Simulation summary

With GLLB-SC, we obtain for Pb₄GaVO₈ [Cmmm] (at 2 GPa) a calculated smallest direct gap of 2.060 eV.
Calculations on AgCuZnSiS4 [I-4] with hybrid DFT (HSE06) yield a calculated smallest direct gap of 2.421 eV.
With hybrid DFT (HSE06), we obtain for HfSnW₂O₁₀ [Cm] (on the lattice of HfVW2O10) a calculated smallest direct gap of 1.628 eV.
With hybrid DFT (HSE06), we obtain for NaBaZnBi [F4̄3m] (on the lattice of NaBaHgBi) a calculated smallest direct gap of 0.947 eV.
With HSE06+D3, we obtain for GaSeCl [Pmmn] a calculated smallest direct gap of 1.613 eV and a median energy of the optical transitions of 6.477 eV.
Calculations on ordered Si₀.₁₂₅Ge₀.₈₇₅ [P4̄m2] (+3% uniaxial strain along [001], other dimensions held) with DFT (r2SCAN) yield a calculated smallest direct gap of 0.375 eV.
With mBJ, we obtain for InSiO₃ [P3̄1m] (-1% uniaxial strain along [1-100]) a calculated smallest direct gap of 4.336 eV.
Calculations on AuH₄WNTe₄ [I4̄] with TPSSh yield a calculated smallest direct gap of 1.337 eV.
With hybrid DFT (HSE06), we obtain for BaZnBiH [P3m1] a calculated smallest direct gap of 1.145 eV.
With revM11, we obtain for ordered InAs₀.₈₇₅Sb₀.₁₂₅ [I4̄2m] a calculated smallest direct gap of 3.763 eV.
With DFT-PBEsol, we obtain for sodium hexafluorotantalate [P4₂/mcm] a calculated smallest direct gap of 6.287 eV.
Calculations on RbHg2GaTe4 [I222] with hybrid DFT (HSE06) yield a calculated smallest direct gap of 1.979 eV and a hole mass (harmonic mean over directions) of 1.143 m_e.